Computed values

HSE06@PBE predicts that thortveitite-type cadmium pyroarsenate (110) (film 16.7 angstroms in thickness) has a theoretical band gap of 3.35 eV.

HSE06@PBE predicts that Al<sub>5</sub>PAs<sub>4</sub> (100) in Imm2, #44 (film 8.0 angstroms in thickness) has a theoretical min. direct gap of 1.953 eV.

RPBE gives the (100) surface of Ga2Ta3 in P4/mbm (3.4 Å film) a work function φ of 4.28 eV.

r²SCAN+D3(BJ) gives SnGeS<sub>2</sub>Se<sub>2</sub> in Pm, #6 a mean layer spacing of 6.031 Å.

r²SCAN gives La<sub>6</sub>Ag<sub>2</sub>SiGeS<sub>14</sub> in P3, #143 a hole conductivity effective mass (directional harmonic mean) of 1.190 m₀ and a ΔE<sub>mix</sub> vs. P63 La<sub>3</sub>AgSiS<sub>7</sub> and P63 La<sub>3</sub>AgGeS<sub>7</sub> of 0.194 meV per atom.

GGA-PBEsol gives a neutral Sn vacancy defect (Vac<sub>Sn</sub>) (site 2 of 2) in tin carbide in P6<sub>3</sub>mc, #186 (biaxially strained by +0.8% in the (0001) plane, cell of 32 atoms) (remark: doubtful) a net spin magnetic moment per cell of 0.111 μB and a largest atomic spin magnetic moment of 0.370 μB.

HSE gives Cd<sub>2</sub>SSe (11-20) in P3m1, #156 (film 6.4 angstroms in thickness) an IP of 6.54 eV.

r²SCAN gives a Cl-for-Se substitution (Cl<sub>Se</sub>) (site 3 of 3) in Zn<sub>6</sub>S<sub>2</sub>Se<sub>3</sub>Te in Pm, #6 (1 of 6 replaced) a lattice parameter along the a axis of 6.989 Å, a cell parameter along the b axis of 4.025 Å, a cell length c of 9.768 Å, an avg. dopant–NN distance (4 neighbors) of 2.596 Å and a change in average atomic volume of 1.598 %.

r²SCAN+rVV10 gives 3R-NbS2 in R3m an electronic DOS in a window of about ±0.2 eV centered on the Fermi energy of 0.922 states/eV per atom and a mean Fermi speed of 2.177 10⁵ m/s.

GGA-PBEsol predicts that HfSnSe4 in Pc has an average distance between Se and its 3 nearest neighbours of 2.718 Å.

GGA-PBEsol predicts that ilmenite-type zinc metagermanate (11-20) in R-3, #148 (film 7.5 angstroms in thickness) has an average distance from each atom to its closest neighbor of 1.879 Å, a slab thickness between the outermost nuclei of 6.667 Å and a minimum interatomic distance of 1.799 Å.

PBE+D3 predicts that a neutral Ag vacancy defect (Vac<sub>Ag</sub>) (site 2 of 3) in Ag<sub>3</sub>Cu<sub>5</sub>O<sub>4</sub> in P2/m, #10 (supercell of 24 atoms) (remark: doubtful) has a net spin magnetic moment per cell of 0.301 μB and a largest atomic spin magnetic moment of 0.022 μB.